Within r²SCAN+rVV10, a-C0.83H0.17 (ρ = 3.081 g/cm³) (remark: a learned potential made the glass) is found to have an elastic modulus (E) of 727 GPa, a mean number of nearest neighbours of 3.79, a bond length averaged over all bonds of 1.509 Å, a formation energy per atom of 0.473 eV/atom and a mean normal stress (positive in compression) of 26 GPa.
Within r²SCAN+rVV10, a-B60N25Si15 (ρ = 1.885 g/cm³) (remark: a learned potential made the glass) is found to have an elastic modulus (E) of 140 GPa, a mean number of nearest neighbours of 3.93, a bond length averaged over all bonds of 1.752 Å, a formation energy per atom of -0.170 eV/atom and a mean normal stress (positive in compression) of -4.6 GPa.
amorphous C35H30N19Si16 at 2.327 g/cm³ was studied in r²SCAN+rVV10 (remark: a learned potential made the glass), where its elastic modulus (E) equals 175 GPa, its mean number of nearest neighbours equals 3.44, its bond length averaged over all bonds equals 1.651 Å, its formation energy per atom equals -0.236 eV/atom and its mean normal stress (positive in compression) equals 2.6 GPa.
a-C0.59H0.41 (ρ = 2.215 g/cm³) was studied in r²SCAN+rVV10 (remark: a learned potential made the glass), where its elastic modulus (E) equals 266 GPa, its mean number of nearest neighbours equals 3.58, its bond length averaged over all bonds equals 1.493 Å, its formation energy per atom equals 0.205 eV/atom and its mean normal stress (positive in compression) equals 17 GPa.
Within r²SCAN+rVV10, amorphous Si64N36 at 2.281 g/cm³ (remark: a learned potential made the glass) is found to have an elastic modulus (E) of 132 GPa, a mean number of nearest neighbours of 3.54, a bond length averaged over all bonds of 2.013 Å, a formation energy per atom of -0.488 eV/atom and a mean normal stress (positive in compression) of -5.2 GPa.
Within r²SCAN+rVV10, a-C40N22Si38 (ρ = 2.234 g/cm³) (remark: a learned potential made the glass) is found to have an elastic modulus (E) of 157 GPa, a mean number of nearest neighbours of 3.36, a bond length averaged over all bonds of 1.785 Å, a formation energy per atom of 0.0214 eV/atom and a mean normal stress (positive in compression) of -5.1 GPa.
Within r²SCAN+rVV10, amorphous C95H5 at 2.406 g/cm³ (remark: a learned potential made the glass) is found to have an elastic modulus (E) of 310 GPa, a mean number of nearest neighbours of 3.12, a bond length averaged over all bonds of 1.433 Å, a formation energy per atom of 0.541 eV/atom and a mean normal stress (positive in compression) of 3.9 GPa.
Within r²SCAN+rVV10, amorphous Si70N22H8 at 2.144 g/cm³ (remark: a learned potential made the glass) is found to have an elastic modulus (E) of 100 GPa, a mean number of nearest neighbours of 3.68, a bond length averaged over all bonds of 2.147 Å, a formation energy per atom of -0.151 eV/atom and a mean normal stress (positive in compression) of -3.6 GPa.
Within r²SCAN+rVV10, a-Si0.6H0.4 (ρ = 2.170 g/cm³) (remark: a learned potential made the glass) is found to have an elastic modulus (E) of 85.6 GPa, a mean number of nearest neighbours of 4.01, a bond length averaged over all bonds of 2.316 Å, a formation energy per atom of 0.215 eV/atom and a mean normal stress (positive in compression) of 6.3 GPa.
Within r²SCAN+rVV10, a-C64N14Si22 (ρ = 2.626 g/cm³) (remark: a learned potential made the glass) is found to have an elastic modulus (E) of 271 GPa, a mean number of nearest neighbours of 3.39, a bond length averaged over all bonds of 1.651 Å, a formation energy per atom of 0.179 eV/atom and a mean normal stress (positive in compression) of -0.52 GPa.
a-B65N26Si9 (ρ = 2.456 g/cm³) was studied in r²SCAN+rVV10 (remark: a learned potential made the glass), where its elastic modulus (E) equals 259 GPa, its mean number of nearest neighbours equals 4.37, its bond length averaged over all bonds equals 1.718 Å, its formation energy per atom equals -0.303 eV/atom and its mean normal stress (positive in compression) equals 0.23 GPa.
amorphous Si64C20H8N8 at 2.433 g/cm³ was studied in r²SCAN+rVV10 (remark: a learned potential made the glass), where its elastic modulus (E) equals 147 GPa, its mean number of nearest neighbours equals 3.90, its bond length averaged over all bonds equals 2.088 Å, its formation energy per atom equals 0.0648 eV/atom and its mean normal stress (positive in compression) equals -3.0 GPa.